O$_6$V$_2$Zr (Pbca)
functional: r²SCAN+U
density: 4.07 g/cc
ΔE vs. competing phases: 1 meV per atom

CaNb$_2$S$_6$ (P2$_1$/c)
functional: r²SCAN
density: 3.78 g/cc
ΔE vs. competing phases: 63 meV per atom
cohesion energy: 4.94 eV atom⁻¹
N(E$_F$): 0.29 per eV per atom

Ag$_2$HfO$_5$Si (P2$_1$/c)
functional: r²SCAN
density: 7.33 g/cc
ΔE vs. competing phases: 38 meV per atom
cohesion energy: 5.75 eV atom⁻¹

Sc$_2$SeTe$_2$ (Pbcn)
functional: r²SCAN+rVV10
density: 5.13 g/cc
ΔE vs. competing phases: 79 meV per atom
cohesion energy: 4.77 eV atom⁻¹